{"compound": "Se₄Sn₃", "space_group": "Pbam, No. 55", "system": "(110) facet", "method": "DFT-r2SCAN", "ionisation energy [eV]": 5.2}
{"compound": "τ-B₆Ni₂₁Sn₂", "method": "DFT-r2SCAN", "magnetic moment per atom [μ_B/atom]": 0.1}